Calculated properties

* Ga$_{2}$Ca$_{2}$Se$_{2}$S$_{3}$ (P-3m1), shells: S 3p Se 4p: PBEsol-1/2 on S 3p and Se 4p difference between the direct and fundamental band gaps (PBEsol-1/2 on S 3p and Se 4p) 0.00 eV